DFT results

compound	space group	case	method	remark	result
amorphous oxide of In and Zn in the atomic ratio 2:1	-	O atom (bonded to 3 In and 1 Zn; 3.70 Å from the defect) at interstitial H (charge +1; as a hydroxyl; nearest metals Zn at 2.4 Å, Zn at 2.5 Å, Zn at 2.5 Å, In at 2.8 Å and Zn at 2.9 Å)	LAK on r²SCAN geometries	such values missed their lab check; a learned potential made the glass; the sign means little, as η is near 1	¹⁷O quadrupole coupling constant (C_Q) 2.88 MHz
amorphous Ga-Zn oxide (Ga:Zn = 2:1)	-	O atom (bonded to 3 Ga at 1.84 to 1.86 Å), defect-free, quenched sample 3	r²SCAN with semicore states	such values missed their lab check; a learned potential made the glass	¹⁷O quadrupole coupling constant (C_Q) 5.65 MHz
BN	F-43m	Fe on B's site, neutral, 5 unpaired electrons	HSE06 (partly with r²SCAN force constants) + T-matrix	not checked against measurements; leaves out scattering by the defect's spin or reorientation	lowest resonant phonon-scattering frequency, sharp or broad, from the scattering phase shifts 7.3 THz
gas-phase exchange reaction between SiH[N(CH3)2]3 and BH3 to form SiH2[N(CH3)2]2 + BH2N(CH3)2	-	-	PW6B95-D3(BJ)//ωB97X-D3(BJ)	not checked against measurements	heat of reaction ΔH at 298 K -103.3 kJ mol⁻¹
non-crystalline Al2O3 layer over a non-crystalline InGaZnO4 underlayer	-	Al atom (bonded to 1 F at 1.76 Å and 4 O at 1.78 to 2.03 Å; bonded to the added F; 0.7 Å into the amorphous Al2O3 from the interface) at an O vacancy with added H and F (charge +2; 0.6 Å into the amorphous InGaZnO4 from the interface) in a stack	PBEsol ΔSCF on HSE06 geometries	atoms' shifts narrowly missed their lab check; one small model of the interface; includes a wider rearrangement of the stack; an unsure alignment; the frozen core made Al's shifts 12% off in test molecules	Al 2p binding energy shift relative to the average inside the defect-free amorphous Al2O3 0.77 eV; initial-state part of ΔEB(Al 2p) w.r.t. the mean EB of interior sites in amorphous Al2O3 with the defect absent 0.82 eV; final-state term in ΔEB(Al 2p), taking the interior mean of the defect-free amorphous Al2O3 as zero -0.05 eV
CH3CO adsorbed on Ni-terminated δ-Ni2Si(100) (axes b < a < c) precovered with 15.3 Si per nm²	-	1.05 nm² cell	rev-vdW-DF2	the surface itself rearranges	nearest surface Si distance from adsorbate C 1.94 Å; nearest surface Si distance from adsorbate O 1.67 Å; adsorbate C–H bond length 1.10 Å; C–C bond length in the adsorbate 1.52 Å; adsorbate C–O bond length 1.43 Å
WSSe bilayer on the AbA BcB-to-AbA CaC sliding path, upper layer Se-W-S and lower layer S-W-Se (bottom to top)	-	under a vertical pressure of 1 GPa, sites lettered from the bottom, anions in capitals	r²SCAN+rVV10	not checked against measurements	maximum interlayer shear stress 537 MPa; monolayer 2D elastic constant C11 145.4 N/m; monolayer 2D elastic constant C12 30.0 N/m
monoclinic zirconium oxide	No. 14	As atom occupying an O lattice site, threefold O site, charge +5, As relaxed off the site, like an interstitial beside a vacancy, no free-carrier scattering, 1e20 defects/cm³, averaged over directions	PBEsol (partly with r²SCAN force constants) + T-matrix and Boltzmann transport	the same calculation in r2SCAN missed its lab check on dopants that give free carriers; the defect's scattering is probably a little low; the host's anharmonic force constants fit less well than usual	LTC at 300 K with the defect modelled solely by changes in interatomic force constants 7.01 W/(m K)
vitreous GeS2	-	reaction Ge-S + NH3 → Ge-NH2 + H-S of one molecule with one Ge-S bond, at one 2.23 Å bond picked as typical, with the attacked Ge bonded to 4 S, and the leaving S to 2 Ge at an angle of 109° to the bond	r²SCAN+rVV10	a learned potential made the glass	zero-point contribution to the precursor-state energy (referenced to the gas-phase molecule and pristine glass) 0.12 eV
shorted metal-ferroelectric-metal structure of Pca2_1 Hf0.5Zr0.5O2(001) with Re(0001) as top and bottom electrodes	-	8 cation planes thick, ordered alloy, hcp Re strained to fit the film, abrupt single-domain model, polarization counted from cubic fluorite	PBEsol on r²SCAN+rVV10 geometries	the same calculation in HSE06 missed its lab check; the electrode is strained by up to 5.5%	φBn at the interface where P points from the electrode into the film 1.31 eV; electron SBH at the interface on the head side of the polarization vector 2.17 eV; hole SBH at the interface on the tail side of the polarization vector 2.76 eV; EF − EV at the interface that the polarisation points towards 1.89 eV
the gas-phase addition RuOF4 + HF → Ru(OH)F5	-	-	PBE0-D3(BJ)//ωB97X-D3(BJ)	not checked against measurements; spin-contaminated	Δ‡H at 298 K (triplet PES, referenced to separated reactants) 106.2 kJ mol⁻¹
ordered Hf0.5Zr0.5O2	No. 7	La atom occupying a Zr lattice site adjacent to a W atom occupying a Hf lattice site, polar orthorhombic phase, Hf and Zr in alternate (001) planes, charge -3, spin 1, about C1 symmetry	DFT-HSE06	-	total spin population on the Hf atoms 0.06 electrons; total spin population on the La atoms 0.01 electrons; total spin population on the O atoms 0.43 electrons; total spin population on the W atoms 1.54 electrons; total spin population on the Zr atoms -0.04 electrons
Ge dangling-bond defect (three Si nearest neighbors) near the interface of SiO2 with (001)-oriented relaxed Si0.75Ge0.25	-	0.5 Å into the Si0.75Ge0.25 from interface 2, total charge 0, reaction: Ge• + HF → Ge-F + H	DFT-r2SCAN	one path at one site in one model; only H's modes are counted; not checked against measurements	ΔE_ZPE‡ (forward, H) -0.271 eV; ZPE correction to the forward barrier (D) -0.192 eV; ZPE(transition state) − ZPE(final state) for hydrogen -0.017 eV; zero-point energy correction to the reverse barrier for deuterium -0.012 eV; ΔZPE of reaction for H -0.254 eV; zero-point energy correction to the reaction energy, with deuterium -0.180 eV
the aqueous cleavage of the Si-N bond of SiF3-NHSi(NH2)3 (a cluster model of silicon nitride) by HF	-	3 further explicit waters, etchant at 1 mol/L, associative path	PBE0-D3(BJ)/SMD//B3LYP-D4	this method missed its lab check; the change with temperature is unreliable; another path, with a much lower barrier, may be taken instead; ωB97M-V's Si-N barriers are far below those from measured etch rates	log₁₀(k_TST/s⁻¹) per bond (80 °C, [etchant] = 1 M) 6.0
bare Ge(100), with buckled dimers (p(2×2))	-	N atom (bonded to H, N and C) of intact adsorbed benzotriazole, coverage 0.78 per nm²	r²SCAN on r²SCAN+rVV10 geometries	-	N Bader charge (ground state) -0.85 e
2H-WSe2	P63/mmc	Ta on W's site next to interstitial H, 2H polytype, at the measured lattice, charge 0, C2v symmetry, local vibrational mode: the 2nd highest of 3	DFT-HSE06	-	harmonic wavenumber 1377 cm^-1
dicopper oxide	No. 224	Cu vacancy defect adjacent to a H interstitial, charge 0, C3v symmetry, local vibrational mode: the 5th highest of 5, mostly of atoms other than the defect's H, in a phonon gap	DFT-r2SCAN	its lab check passed, but had no case like this; may depend on the cell's size and k-points	Δω_harm (H→D at the defect) -6.5 cm^-1; harmonic frequency ratio r = ω(H)/ω(D) for deuterium substitution of the defect's hydrogen 1.015
one Ga atom on free-standing monolayer 1H-MoTe2 with O in place of one Te of the upper face	-	where it lands from below	r²SCAN+rVV10	this method missed its lab check	z − z_mid, with z_mid the mid-plane of the sheet -3.77 Å
rupture of the Al-N linkage in the Al(NH2)2(NH3)-NHAl(NH2)2(NH3) cluster (a model of AlN) by H2O2 with its O-O bond intact, in water	-	3 further explicit waters, etchant at 1 mol/L, a path on which the metal first binds the new group	ωB97M-V/C-PCM//B3LYP-D4	this method missed its lab check; includes the metal's uptake of water; the metal may hold too few waters; forms with a further bridge, which can be much lower, were left out	reactant-complex free energy at 25 °C, referenced to the free reactants -185.3 kJ mol⁻¹; G(TS1) − G(separated reactants) for Al–O formation at 25 °C -150.2 kJ mol⁻¹; Gibbs energy with respect to the infinitely separated reactants of the intermediate with the bond intact and a new group other than water coordinated to the metal at 25 °C -204.1 kJ mol⁻¹; G_rel(TS2) at 25 °C (Al–N bond rupture, isolated reactants = 0) -162.1 kJ mol⁻¹; Gibbs free energy of the product complex relative to the separated reactants at 25 °C -216.6 kJ mol⁻¹
substitutional Cl on Co sites at the Σ11 (113)[1-10] STGB in fluorite CoSi2	-	1.07 solute atoms per nm²	DFT-PBEsol	not checked against measurements	energy of segregation from the same kind of site in bulk CoSi2 to the most stable site (negative if bound) -0.67 eV
Ti_1 on Nb(110)	-	-	r²SCAN+rVV10	this method missed its lab check on barriers; functionals disagree on its spin	lowest hopping diffusion barrier 0.125 eV
aqueous cleavage of the Si-Si bond of SiF-Si at a corner of a ten-atom cage cut from silicon and capped with H, as on a (111) face (a cluster model of silicon) by F⁻	-	3 further explicit waters, etchant at 1 mol/L, associative path	ωB97M-V/C-PCM//B3LYP-D4	this method missed its lab check; no saddle was found, so a constrained structure stands in for it	Gibbs free energy ΔG at 25 °C of the second transition state, in which the Si–Si bond breaks, referenced to infinitely separated reactants 56.5 kJ mol⁻¹
bare ZrN(100) surface	-	ordered monolayer of the thiol C18H38S (R-SH → RS* + ½ H2, R = octadecyl), 4.77 molecules per nm², 1 per cell	rev-vdW-DF2	this kind of calculation missed its lab check; such changes were mostly too negative	work function difference (coated minus uncoated) 0.87 eV
Sn substituting for Zn at the 180° domain wall on (21-30) in wurtzite ZnO	-	an IDB* with a kink every 2½ cells, whose step moves those kinks, charge +2, one defect per 89 Å² of wall	PBEsol on r²SCAN+rVV10 geometries	not checked against measurements; uncorrected for its images' field, which can attract the wall	energy barrier for the domain wall to step through the defect in the easier direction 0.143 eV; barrier to the wall stepping through the defect in the less favourable direction 0.146 eV; maximum cumulative energy rise as the domain wall passes the defect, easier direction 0.780 eV; overall migration barrier of the domain wall past the defect in the harder direction 0.782 eV